Computed values

When cubic CaO3Ti is calculated with r²SCAN, the effective mass of electrons is 0.58 m_e.

When Ru2FePb (Fm-3m) is calculated with PBEsol, the K0 is 208 GPa.

When monoclinic MnSi2V (P21, monoclinic) is calculated with r²SCAN, the electronic DOS in a window of about ±0.2 eV centered on the Fermi energy is 0.494 states/eV per atom, the DOS spin polarization near EF is 13.19 % and the largest local magnetic moment (spin contribution) is 2.102 μB.

When LiCu3Al4O8 (C2) (-1.5% biaxial strain in the (010) plane) is calculated with PBEsol+D3, the theoretical band-gap energy is 1.30 eV.

We ran vdW-DF-cx on a two-dimensional (2D) nanosheet of AsClFe2 and found that its total magnetic moment per atom is 1.18 μB per atom.

We ran r²SCAN on SrV2TlO6 (P4/mmm) and found that its largest local magnetic moment (spin contribution) is 0.750 μB.

We ran HSE06 on tetragonal Ba2O6RuTa (P4/mmm, tetragonal) ((001) in-plane biaxial strain of +1%) and found that its total magnetic moment per atom is 0.11 μB per atom.

When orthorhombic BrClTl2 (Imma, orthorhombic) is calculated with PET-OMAD-S (machine-learned potential), the Hill-averaged shear modulus GH is 6.63 GPa, the Young's modulus (Voigt–Reuss–Hill average) is 18.04 GPa, the highest Γ-point phonon frequency of the simulation cell is 128.3 cm^-1 and the energy relative to the R-3m ordering is 3.126 meV per atom.

We ran PBEsol on monoclinic Ge2O5W (C2/m, monoclinic) and found that its V/N is 14.9 Å³/atom.

When RbLiTaNbO6 (R3m) is calculated with PBE, the reciprocal of the direction-averaged inverse hole effective mass is 1.528 m_e.

We ran optB86b-vdW on TiSnS4 (P-3m1) (+2.4% biaxial strain in the (0001) plane) and found that its V/N is 21.7 Å³/atom.

We ran TPSS on rutile GeO2 (P42/mnm, tetragonal) (pressure: 12 GPa) (remark: without LO-TO splitting) and found that its top zone-centre optical mode is 886 cm^-1. Measurements on GeO2 (rutile, P42/mnm) at ambient pressure find a highest zone-centre phonon of 870 cm⁻¹ (B2g Raman).

We ran GFN1-xTB (tight binding) on tetragonal AlGa2InP4 (P-4m2, tetragonal) (under uniaxial strain of +3% in the [001] direction) and found that its V/N is 23.1 Å³/atom.

When tetragonal IrO2 (P42/mnm, tetragonal) is calculated with PBEsol, the ΔEf is -0.89 eV atom⁻¹. In experiments on it, the formation enthalpy is -242.7 kJ/mol (298.15 K).

When cubic double perovskite CrO6ReSr2 ((111) in-plane biaxial strain of -3.6%) is calculated with SevenNet-0 (machine-learned potential), the E_strain is 23.95 meV per atom and the mean in-plane stress (negative in compression) is -9.043 GPa.

We ran r²SCAN on tetragonal BaF8Mn2 (I422, tetragonal) and found that its total magnetic moment per atom is 0.00 μB per atom.

When tetragonal Cd2SSe (P-4m2, tetragonal) (under uniaxial strain of +2% in the [100] direction) is calculated with PBEsol, the E_strain is 0.931 meV per atom and the uniaxial stress (+ tensile, − compressive) is 0.843 GPa.

When CuPt-ordered In2SbAs (R3m) is calculated with PBE+D3(BJ) (remark: doubtful: it includes the strain energy of another functional's geometry), the energy relative to the P-4m2 ordering is 3.574 meV per atom.

We ran PBE on rhombohedral LiNaO6Ta2 (R3, rhombohedral) (+1.5% strain along [0001], no Poisson relaxation) and found that its E_strain is 1.524 meV per atom and its uniaxial stress (+ tensile, − compressive) is 3.174 GPa.

When tetragonal S6TeW (P4/mmm, tetragonal) is calculated with r²SCAN, the electronic DOS in a window of about ±0.2 eV centered on the Fermi energy is 0.681 states/eV per atom.

When TaAl3 (I4/mmm) (on the lattice of VAl3) is calculated with RPBE, the electronic DOS in a window of about ±0.2 eV centered on the Fermi energy is 0.146 states/eV per atom.

We ran PBEsol on tetragonal InP2Y (P4/mmm, tetragonal) and found that its ΔEf is -0.75 eV atom⁻¹.

When orthorhombic GeSiSn2Te8 (Pmmm, orthorhombic) is calculated with PET-OMat-S (machine-learned potential), the V/N is 33.6 Å³/atom.

We ran PBE on Cu2InGaSe4 (I-4) and found that its V/N is 24.7 Å³/atom.

We ran PBEsol on CdHg3Te4 (P-43m) and found that its K0 is 42 GPa.

When tetragonal AsCuPb (P42/mmc, tetragonal) is calculated with SevenNet-0 (machine-learned potential), the elastic modulus C11 is 93.04 GPa, the elastic modulus C12 is 19.53 GPa, the elastic modulus C13 is 22.85 GPa, the elastic modulus C33 is 26.36 GPa and the elastic modulus C44 is -7.08 GPa.

When monoclinic AsNb3P2 (Cm, monoclinic) (Cm-ordered, unlike-pair fraction 42%) is calculated with PBE, the electronic DOS in a window of about ±0.4 eV centered on the Fermi energy is 0.273 states/eV per atom.

We ran rev-vdW-DF2 on a two-dimensional (2D) nanosheet of BiGeS4Sb (remark: doubtful) and found that its ionisation energy is 6.26 eV.

When tetragonal BiNaO6Sn2 (P4mm, tetragonal) (pressure: 3 GPa) is calculated with r²SCAN, the reciprocal of the direction-averaged inverse hole effective mass is 1.839 m_e.

When monoclinic Cu4Ni (C2/m, monoclinic) ((100) in-plane biaxial strain of -1%) is calculated with LDA, the maximum first-shell Ni–neighbour separation r_max is 2.473 angstrom and the strain perpendicular to the (100) plane is 1.022 %.

When trigonal HgS2Zn (P3m1, trigonal) is calculated with LDA, the V/N is 21.5 Å³/atom.

We ran rev-vdW-DF2 on HgZnTe2 (Pmn21) and found that its D_calc is 5.980 g/cm³, its ⟨dNN⟩ is 2.650 angstrom, its lattice constant a is 4.334 angstrom, its length of lattice vector b is 5.127 angstrom, its unit cell dimension c is 13.03 angstrom and its mean Hg-site bond distance (CN = 3) is 2.802 angstrom.